At the r2SCAN+rVV10 with HSE06 band edges level, orthorhombic BaCu2S2(001) contacted by cubic Al(111), fit 2 (remark: this method failed a lab check: a barrier's change between two metals on one substrate) shows an electron injection barrier of 1.21 eV and a hole injection barrier of 0.826 eV.
At the r2SCAN+rVV10 with HSE06 band edges level, cubic CaSe(100) contacted by hexagonal Ta4AlC3(0001) (remark: this method failed a lab check: a barrier's change between two metals on one substrate) shows an electron injection barrier of 0.264 eV and a hole injection barrier of 2.58 eV.
According to r2SCAN+rVV10 with HSE06 band edges, orthorhombic In4Se3(010) contacted by tetragonal CuAl2(110) (remark: this method failed a lab check: a barrier's change between two metals on one substrate) has an electron injection barrier of 0.326 eV and a hole injection barrier of 0.298 eV.
According to r2SCAN with HSE06 band edges, V on BAs(001) (remark: this method failed a lab check: a barrier's change between two contacts on one III–V crystal; this method failed a lab check: a barrier's change between two nitrides or other such compounds on Si or Ge) has an electron injection barrier of 0.846 eV and a hole injection barrier of 0.915 eV.
At the r2SCAN+rVV10 with HSE06 band edges level, Cmcm Pd3Te2(110) on I4/mmm Cs2HgO2(101) (remark: this method failed a lab check: a barrier's change between two metals on one substrate) shows an electron injection barrier of 1.64 eV and a hole injection barrier of 1.77 eV.
According to r2SCAN+rVV10 with HSE06 band edges, cubic Y3Al5O12(100) contacted by cubic Nb(100), fit 3 (remark: this method failed a lab check: a barrier's change between two metals on one substrate) has an electron injection barrier of 1.18 eV and a hole injection barrier of 5.06 eV.
At the r2SCAN+rVV10 with HSE06 band edges level, Fd-3m HfW2(100) on Cm AlGa3N4(010) [wurtzite (11-20)] (remark: this method failed a lab check: a barrier's change between two metals on one substrate) shows an electron injection barrier of 1.46 eV and a hole injection barrier of 2.27 eV.
At the r2SCAN with HSE06 band edges level, Bi on InAs(001) (remark: this method failed a lab check: a barrier's change between two contacts on one III–V crystal; this method failed a lab check: a barrier's change between two nitrides or other such compounds on Si or Ge) shows an electron injection barrier of -0.193 eV and a hole injection barrier of 0.442 eV.